According to r2SCAN, tetragonal MgBe5SiC4 [P-42m] has an energy of formation of 0.24 eV per atom.

At the r2SCAN level, monoclinic RhBi2 shows an energy of formation of -0.22 eV per atom.

At the r2SCAN level, ZrNbAlC [P-3m1] shows an energy of formation of -0.65 eV per atom.

According to r2SCAN+rVV10, BaTiSe3 [P63mc] has an energy of formation of -1.77 eV per atom.

At the PBE level, monoclinic La6Ge3I5 [C2/m] shows an energy of formation of -1.26 eV per atom.

According to r2SCAN, ZrGeTe [Pnma] has an energy of formation of -0.81 eV per atom.

According to HSE06, cubic perovskite CsCaF3 has an energy of formation of -3.58 eV per atom.

At the r2SCAN level, Ba3Fe2O8 [C2] shows an energy of formation of -2.21 eV per atom.

At the r2SCAN+rVV10 level, PdPt2S6 [P-31m] shows an energy of formation of -0.38 eV per atom.

According to r2SCAN, orthorhombic KBa2Mn2Bi5 [Ama2] has an energy of formation of -0.61 eV per atom.

At the r2SCAN level, cubic V6GaSb [Pm-3] shows an energy of formation of -0.23 eV per atom.

At the r2SCAN level, trigonal CsLiMg2Bi2 [P-3m1] shows an energy of formation of -0.56 eV per atom.

According to r2SCAN, orthorhombic LiPO3 [Pbcm] has an energy of formation of -2.44 eV per atom. Measurements on LiPO3 (monoclinic, P2/c) find a formation enthalpy of -1254.8 kJ/mol (298 K).

According to r2SCAN, RuBe2 [P-62m] has an energy of formation of -0.43 eV per atom.

At the r2SCAN+U level, orthorhombic Ba4Mn3O10 [Cmce] shows an energy of formation of -2.61 eV per atom.

At the r2SCAN level, tetragonal TiBeAs [I4/mmm] shows an energy of formation of -0.51 eV per atom.

At the r2SCAN+D4 level, monoclinic PtSeI [P2/m] shows an energy of formation of -0.20 eV per atom.

At the r2SCAN level, orthorhombic LiB3O5 [P2_12_12_1] shows an energy of formation of -2.54 eV per atom. Measurements on Li2B6O10 (Pna21) find a formation enthalpy of -1113.7 kcal/mol (polycrystal, 298 K, solution calorimetry).

At the r2SCAN level, monoclinic LiV3O6 [P2_1/c] shows an energy of formation of -2.60 eV per atom.

According to r2SCAN, orthorhombic Li2RuSbO6 [Pnn2] has an energy of formation of -1.64 eV per atom.

According to r2SCAN, tetragonal LaPt2Ge2 [I4/mmm] has an energy of formation of -0.97 eV per atom.

At the PBE level, monoclinic RbPF6 [C2/c] shows an energy of formation of -2.79 eV per atom.

According to PBE, tetragonal Cs2NiVCl6 [I4/mmm] has an energy of formation of -1.34 eV per atom.

At the PBE level, orthorhombic Ta2VPt [Ama2] shows an energy of formation of -0.40 eV per atom.